Simulation summary

With r2SCAN meta-GGA, we obtain for Zr2CuAl in P4/mmm a ΘD (elastic) of 350.1 K.
Calculations on C22H15Br2O6P in P1, no. 1 with SevenNet-0+D3(BJ) (machine-learned potential) (remark: without LO-TO splitting) yield a highest-frequency Γ mode without LO–TO splitting of 3249 cm^-1.
With HSE06+D3, we obtain for In2SnI6 in R3 a theoretical direct gap Eg,dir of 2.324 eV.
Calculations on Zn2CoFeZr8 in I4/mmm, no. 139 with GGA-PBEsol yield a formation energy from the elements of -0.2 eV per atom.
Calculations on Cu2O in Fm-3m with r2SCAN+D4 yield a near-Fermi-level density of states (DOS, window half-width ≈ 0.2 eV) of 1.317 states/eV per atom and a Fermi velocity averaged over the Fermi surface of 1.089 10⁵ m/s.
Calculations on TiSc2Mg2 in I4/mmm, no. 139 with PET-MAD-S 1.6 (machine-learned potential) yield a volume of 22 Å^3/atom.
With r2SCAN meta-GGA, we obtain for CdMo3 in Pm-3n, no. 223 a formation energy from the elements of 0.3 eV per atom.
With GGA-PBEsol, we obtain for BiSnInCu3 in R3, no. 146 (on the lattice of Au3InSnBi) (remark: doubtful) a near-Fermi-level density of states (DOS, window half-width ≈ 0.2 eV) of 0.439 states/eV per atom.
With HSE06 hybrid DFT, we obtain for MnCs2F5 in P4/mmm, no. 123 (+1% biaxial strain in the (001) plane) (remark: not the ground state) a highest spin moment of any atom of 3.770 μB.
With PET-MAD-S 1.6 (machine-learned potential), we obtain for MoV3C4 in I4/mmm, no. 139 a lowest Γ-point phonon frequency excluding acoustic modes (imaginary reported as negative) of -70.47 cm^-1.
With vdW-DF3-opt1, we obtain for Hf3TiBi2As2 in P-6m2 (remark: doubtful: it includes the strain energy of another functional's geometry) a formation energy from the elements of -0.7 eV per atom.
With GGA-PBEsol, we obtain for IrRh7 in Fm-3m a lowest Γ-point phonon frequency excluding acoustic modes (imaginary reported as negative) of 125.8 cm^-1.
Calculations on Al3Tl2In2P7 in R3m, no. 160 with SevenNet-0 (machine-learned potential) yield a C44 of 22.66 GPa, a Poisson's ratio νH in the Hill approximation of 0.318, a polycrystalline longitudinal elastic wave velocity vl of 4.723 km s⁻¹, a speed of sound (shear waves, polycrystal) of 2.439 km s⁻¹ and a ΘD (elastic) of 279.6 K.
With PBEsol+DMFT, we obtain for Sn4Ir2Mn in R-3m, no. 166 (remark: not the ground state) a largest long-lived d-shell local moment in the paramagnetic state of 3.176 μB and a largest equal-time local magnetic moment of any d shell of 3.375 μB.
Calculations on CH3N3O2Se in P-1, no. 2 with r2SCAN+D3(BJ)-ATM yield a formation energy from the elements of 0.1 eV per atom.
Calculations on Ca4AsS2Cl in I4/mmm, no. 139 with r2SCAN meta-GGA yield a ΘD (elastic) of 402.8 K.
Calculations on YSb in Pm-3m, no. 221 (on the lattice of LaSb) with GGA-PBEsol yield a near-Fermi-level density of states (DOS, window half-width ≈ 0.2 eV) of 0.935 states/eV per atom.
With MACE-MPA-0 (machine-learned potential), we obtain for Zn4Pt5Fe in P4/mmm, no. 123 a GH of 70.15 GPa, a polycrystalline Young's modulus (Hill) of 186.5 GPa, a C11 of 295.0 GPa, a C12 of 104.3 GPa, a C13 of 150.1 GPa and a C33 of 239.9 GPa.
Calculations on LuYSb in P4/nmm, no. 129 with WC yield a theoretical VBM–CBM gap of 0.0 eV.
With PET-OMat-S (machine-learned potential), we obtain for AlNiFe2C in P4/mmm, no. 123 a C44 of 65.45 GPa, a Poisson's ratio νH in the Hill approximation of 0.290, a polycrystalline longitudinal elastic wave velocity vl of 7.057 km s⁻¹, a speed of sound (shear waves, polycrystal) of 3.836 km s⁻¹ and a ΘD (elastic) of 580.9 K.
Calculations on tetragonal double perovskite AuAgCs2Cl6 (+1.6% uniaxial strain along [001]) with GGA-PBEsol yield a unit-cell edge length a of 7.182 Å, a length of lattice vector c of 11.16 Å, a calculated density of 4.519 g/cm^3, a mean NN distance of 2.598 Å, a minimum first-shell distance around Cl of 2.329 Å and a distance from Cl to its farthest first-shell neighbor of 2.370 Å. Experimentally, unstrained AuAgCs2Cl6 (tetragonal perovskite superlattice, I4/mmm) has a = 7.38, c = 11.01 Å.
Calculations on Hf2ZrTiSi4 in Pm (-1.5% uniaxial strain along [100]) with revTPSS yield a near-Fermi-level density of states (DOS, window half-width ≈ 0.2 eV) of 0.254 states/eV per atom.
With HSE06 hybrid DFT, we obtain for AlCr2ScO6 in R3, no. 146 a theoretical VBM–CBM gap of 4.4 eV.
With GGA-PBEsol, we obtain for SnPbO3 in R-3, no. 148 a calculated density of 7.536 g/cm^3, a mean NN distance of 2.118 Å and a unit-cell edge length a of 5.479 Å. When SnPbO3 (phase not stated) is measured, the density is 8.1 g/cm³.